Calculations on a C atom (in C2H6In; bonded to 3 H and In; one of 2 alike) of the adsorbed product of the step O-H* + InMe3 → O-InMe2* + CH4 on hydroxylated monoclinic HfO2(-111) slab carrying 2.3 terminal OH groups, 2.3 bridging OH groups and 2.3 H2O molecules per square nanometer of surface (surface coverage 0.76 nm⁻²) with HSE06 ΔSCF on r2SCAN+rVV10 geometries (remark: its lab check passed, but had no case like this; the product may have lower forms) yield a core-level C 1s binding energy (from the vacuum level of the adsorbate-free surface, calibrated to one measured line) of 288.81 eV.
Calculations on a C atom (in C2H5O; bonded to 2 H, O and C) of reacted EtOH (split into C2H5O (on Si) and H (on C)) on bare 4H-SiC(11-20) (coverage 0.93 per nm²) with PBEsol ΔSCF on r2SCAN+rVV10 geometries (remark: other products may be lower) yield a core-level C 1s binding energy (from the vacuum level of the adsorbate-free surface, calibrated to one measured line) of 291.10 eV and a core-level C 1s binding-energy shift (relative to the substrate's own line) of 3.00 eV.
With r2SCAN ΔSCF on r2SCAN+rVV10 geometries, we obtain for a C atom (in C8H20HfN2; bonded to 3 H and C; one of 4 alike) of the adsorbed product of the step O-Hf(NEt2)3* + H → O-Hf(NEt2)2* + HNEt2 (earlier: Hf(NEt2)4 binds at O-H and loses NEt2 as HNEt2) on α-cristobalite SiO2(101) with 4.9 single silanols per nm² (coverage 0.61 per nm²) (remark: its lab check passed, but had no case like this; the product may have lower forms) a core-level C 1s binding energy (from the vacuum level of the adsorbate-free surface, calibrated to one measured line) of 289.93 eV.
Calculations on a C atom (in CO; bonded to O, and to 3 Pt of the surface) of the adsorbed product of the step Ni(CO)4 → Ni(CO)3* + CO* on pristine Pt(111) (surface coverage 0.94 nm⁻²) with RPBE ΔSCF on r2SCAN+rVV10 geometries (remark: its lab check passed, but had no case like this; the program warned about the relaxation's electronic state; the product may have lower forms) yield a core-level C 1s binding energy (from the Fermi level, calibrated to one measured line) of 285.71 eV.